DFT results

r2SCAN run on Ta/BeTe(110) finished: interface energy = 0.611 J/m²
r2SCAN run on amorphous Mg0.9Hf0.1O1.1/GaN (remark: a learned potential made the glass) finished: insulator density = 3.92 g/cm³, insulator's optical permittivity = 3.06
r2SCAN+rVV10 with HSE06 band edges run on 1L-HfSe2/1L-MoSSe (remark: this method failed a lab check: barrier for holes) finished: hole barrier from the lower sheet into the upper = 0.267 eV
r2SCAN+rVV10 run on Ag(111)/BiCuS2(001) interface, coincidence cell 3 finished: shortest distance across = 2.52 Å, interface dipole = -0.0420 eV